First-principles data

- clean Rh(111), surface Rh atom (bonded to 9 Rh, and to N of the adsorbate; 0.1 Å above the adsorbate-free surface's top heavy atom; one of 3 alike) beside intact adsorbed N2O, surface concentration Γ = 1.01 nm⁻²: RPBE ΔSCF on r2SCAN+rVV10 geometries (remark: at best metastable, as a reacted form is lower) Rh 3d5/2 BE (vs. EF, one-point calibration to experiment) 307.03 eV, Rh 3d5/2 binding energy shift relative to the substrate peak -0.19 eV